First-principles data

r²SCAN+rVV10 predicts that C12H10N6 (space group P-1) has a nearest neighbours (H–N) of 1.02 Å, a nearest neighbours (C–H) of 1.08 Å and a nearest neighbours (C–N) of 1.28 Å.

DFT-r2SCAN predicts that FeCo<sub>2</sub> (space group Cmmm, No. 65) has a field gradient Vzz (Fe) of 1.28 ×10²¹ V/m² and a field gradient's asymmetry (Fe) of 0.20.

r²SCAN shifted to the HSE06 gap gives Y<sub>2</sub>Bi<sub>2</sub>O<sub>7</sub> (space group P2<sub>1</sub>, No. 4) a refractive index at long wavelengths of 2.21, an electronic permittivity of 4.88, a refractive index at 589 nm of 2.35, a birefringence at long wavelengths of 0.067, a birefringence at 589 nm of 0.135 and an onset of direct absorption at 1 per μm of 2.41 eV.

DFT-r2SCAN gives KLuZnS<sub>3</sub> (space group Cmcm, No. 63) a mean Bader basin volume (K) of 21.6 Å³, a mean Bader basin volume (Lu) of 13.6 Å³, a mean Bader basin volume (Zn) of 12.6 Å³ and a mean Bader basin volume (S) of 31.8 Å³.

DFT-r2SCAN predicts that EuCu<sub>5</sub>In (space group R-3m, No. 166) has a net magnetic moment of 0.00 μB per atom.

DFT-r2SCAN predicts that TaVSi (space group P-62m, No. 189) has an electrons per atom (filled shells, Ta 5d) of 4.2, a band centre from the Fermi level (filled shells, Ta 5d) of -2.77 eV, an electrons per atom (filled shells, V 3d) of 4.0, a band centre from the Fermi level (filled shells, V 3d) of -1.95 eV, an electrons per atom (filled shells, Si 3p) of 3.0 and a band centre from the Fermi level (filled shells, Si 3p) of -3.95 eV.

r²SCAN+rVV10 gives Ga<sub>2</sub>TeS<sub>2</sub> (space group Cc, No. 9) an elastic constant (C11) of 65.6 GPa, an elastic constant (C12) of 16.7 GPa, an elastic constant (C13) of 15.1 GPa, an elastic constant (C22) of 40.1 GPa, an elastic constant (C23) of 26.0 GPa and an elastic constant (C33) of 92.1 GPa.

r²SCAN+U gives Nd4V5Si4O22 (space group P-1) an electrons per atom (filled shells, O 2p) of 5.0 and a band centre from the valence band top (filled shells, O 2p) of -4.89 eV.

DFT-r2SCAN predicts that Lu2TiO5 (space group Cmcm) has a quadrupole coupling size (Ti) of 34.9 MHz and a highest NQR line (Ti) of 7.36 MHz.

DFT-r2SCAN gives Sc<sub>2</sub>SeS<sub>2</sub> (space group Immm, No. 71) an elastic constant (C44) of 21.2 GPa, an elastic constant (C55) of 46.1 GPa and an elastic constant (C66) of 38.7 GPa.

DFT-r2SCAN predicts that Nb2Ni2GeSi (space group Pmc21) has a permittivity at 633 nm (ε1) of 6.4 and a permittivity at 633 nm (ε2) of 23.

DFT-r2SCAN gives kalsilite (KAlSiO4) (space group P63) a mean electron effective mass of 0.51 electron masses.

r²SCAN+U+rVV10 predicts that TlMgFeCl<sub>5</sub> (space group C2/c, No. 15) has a mean spins with what they induce (Fe) of 4 μB.

r²SCAN+U gives Cs<sub>2</sub>ZnCoO<sub>4</sub> (space group Fddd, No. 70) a hole mass (along a) of 4.0 m_e, a hole mass (along c) of 9.6 m_e and a hole mass (along b) of 26 m_e.

DFT-r2SCAN gives SrSnO<sub>3</sub> (space group Imma, No. 74) a gap slope with pressure of 68.8 meV/GPa, a computed gap slope with log volume of -11.2 eV, a computed least direct gap slope with log volume of -11.2 eV and a hydrostatic bulk modulus of 162 GPa.

r²SCAN with spin–orbit coupling gives MgCd<sub>2</sub>S<sub>3</sub> (space group Cmc2<sub>1</sub>, No. 36) a valence split off energy of 0.057 eV, a valence spin splitting of 0.00 meV and a conduction spin splitting of 0.00 meV.